DFT results

formula & space group & system & method & remark & result \\
\hline
gallium niobate & C2/m, no. 12 & -0.75% [100] uniaxial strain & HSE06 hybrid DFT & - & calculated energy band gap 5.22 eV \\
Ti$_{4}$FeAu$_{3}$ & P4/mmm, no. 123 & - & r2SCAN meta-GGA & - & mean atomic volume 15.8 Å³/atom \\
SrAg4Sn & F-43m & - & r2SCAN meta-GGA & without LO-TO splitting & ω$_{max}$(Γ) 202 1/cm \\
ZrAlNi$_{6}$ & P4/mmm, no. 123 & with the lattice vectors of ZrCoNi$_{6}$ & PBEsol+DMFT & - & max. long-lived d moment (PM state) 0.093 Bohr magnetons; largest instantaneous d-shell magnetic moment 1.001 Bohr magnetons; m*/m$_{band}$ 1.465 \\
NaCu$_{2}$InTiSe$_{4}$ & P$\bar{4}$2m, no. 111 & - & TPSS & doubtful & hole eff. mass (directional harmonic avg.) 0.822 m_e \\
Ti4RuAlC2 & P-6m2 & - & r2SCAN meta-GGA & - & DOS near E$_{F}$ (about ±0.2 eV) 0.633 states/eV per atom \\
Sc6CuAuAl4 & I4/mmm & - & HSE06 hybrid DFT & - & formation energy -0.53 eV per atom \\
SrCaPt$_{6}$Al$_{4}$ & P6/mmm, no. 191 & - & r2SCAN meta-GGA & - & mean atomic volume 17.9 Å³/atom \\
ScTaCo$_{4}$Ga$_{2}$ & P$\bar{6}$m2, no. 187 & - & MACE-MPA-0 (machine-learned potential) & - & mean atomic volume 14.0 Å³/atom \\
HgIn$_{4}$P$_{4}$S & R3m, no. 160 & - & TPSS & doubtful: it includes the strain energy of another functional's geometry & formation energy -0.19 eV per atom \\
Ta$_{2}$VSiC$_{4}$ & P3m1, no. 156 & with the lattice vectors of Ta$_{2}$NbSiC$_{4}$ & PBEsol+DMFT & - & calculated energy band gap 0.00 eV \\
NaInMoF$_{6}$ & P312, no. 149 & with the lattice vectors of NaInTiF$_{6}$ & PET-OMat-S (machine-learned potential) & - & C44 10.97 GPa; Poisson's ratio (Hill) 0.340; polycrystalline P-wave velocity 3.308 km/s; transverse sound velocity v$_{t}$ of the polycrystalline aggregate 1.630 km/s; Debye temperature from elastic constants 207.6 K \\
Ca3Mg2Au2P4 & P-3m1 & - & GAM & - & mean atomic volume 21.5 Å³/atom \\
C4H10 & P21/c & -1.2% biaxial strain in the (001) plane & rVV10 & doubtful: two programs disagree under rVV10 & conduction-band effective mass 1.92 m_e \\
Ag2MgSnSe2Te2 & C2 & - & PET-OMat-S (machine-learned potential) & - & Hill shear modulus 12.95 GPa; E$_{Hill}$ 34.98 GPa; Poisson's ratio (Hill) 0.350; polycrystalline P-wave velocity 3.307 km/s; transverse sound velocity v$_{t}$ of the polycrystalline aggregate 1.588 km/s; Debye temperature from elastic constants 168.9 K \\
Cd$_{2}$Hg$_{2}$S$_{3}$Se & Pm, no. 6 & - & DFT (PBEsol) & - & mean atomic volume 25.9 Å³/atom \\
Hf$_{2}$TiCrN$_{4}$ & Cmmm, no. 65 & - & r2SCAN meta-GGA & doubtful & mean atomic volume 10.6 Å³/atom \\
orthorhombic MnCoSi & Pnma & +2% uniaxial strain along [010] & r2SCAN meta-GGA & - & d$_{max}$ from Si to its first coordination shell 2.583 angstrom; average Poisson strain -0.592 % \\
MgCeNi2P2 & P-3m1 & - & PBEsol+U & - & DOS near E$_{F}$ (about ±0.2 eV) 0.616 states/eV per atom \\
SrRhO$_{6}$Br & P312, no. 149 & - & EV93 & doubtful & conduction-band effective mass 2.89 m_e \\
Ni$_{3}$IrPt$_{4}$ & I4/mmm, no. 139 & - & SevenNet-l3i5 (machine-learned potential) & - & C44 116.0 GPa; Poisson's ratio (Hill) 0.351; polycrystalline P-wave velocity 4.598 km/s; transverse sound velocity v$_{t}$ of the polycrystalline aggregate 2.203 km/s; Debye temperature from elastic constants 306.8 K \\
Ti2V2SSe7 & P3m1 & - & rev-vdW-DF2 & - & calculated energy band gap 0.00 eV \\
Sn$_{2}$HfF$_{8}$ & C2/m, no. 12 & - & rev-vdW-DF2 & - & mean atomic volume 17.0 Å³/atom \\
CaMgTi4O10 & Amm2 & - & DFT (PBEsol) & doubtful & conduction-band effective mass 1.24 m_e \\
Ca$_{4}$MgZn$_{3}$Ge$_{4}$ & Imm2, no. 44 & - & HSE06 hybrid DFT & - & calculated energy band gap 0.00 eV \\
Ta2VWC3 & Cm & - & PET-OMat-S (machine-learned potential) & - & Hill shear modulus 159.5 GPa; E$_{Hill}$ 398.3 GPa; Poisson's ratio (Hill) 0.248; polycrystalline P-wave velocity 6.096 km/s; transverse sound velocity v$_{t}$ of the polycrystalline aggregate 3.528 km/s; Debye temperature from elastic constants 513.4 K \\
PtSn4-type IrSn$_{4}$ & - & +1% [001] uniaxial strain & PET-OMat-S (machine-learned potential) & - & strain-induced change in total energy 0.640 meV/atom; σ (uniaxial, tension positive) 0.944 GPa \\
Hf$_{3}$NbRh$_{12}$ & Im$\bar{3}$m, no. 229 & at 4 GPa & r2SCAN meta-GGA & - & length of lattice vector a 7.763 angstrom; crystal density 13.23 g/cm³; mean distance to the closest neighbouring atom 2.730 angstrom; shortest Rh–X distance (X in the first shell) 2.727 angstrom; d$_{max}$ from Rh to its first coordination shell 2.763 angstrom; relative volume variation -1.535 % \\
V3Hf4Ga & Pmmm & - & HSE06 hybrid DFT & - & calculated energy band gap 0.00 eV \\
ZnHgSSe & P2/m, no. 10 & - & MS0 & - & mean atomic volume 20.1 Å³/atom \\
germanium tetrabromide & C2/c, no. 15 & at 8 GPa & rVV10 & - & conduction-band effective mass 0.94 m_e \\
ScGaMgO$_{4}$ & R3m, no. 160 & - & DFT (PBEsol) & - & crystal density 4.282 g/cm³; mean distance to the closest neighbouring atom 1.971 angstrom; length of lattice vector a 3.299 angstrom; lattice constant c 25.05 angstrom; mean distance d$_{avg}$ of the 6 nearest atoms from the Sc site 2.148 angstrom \\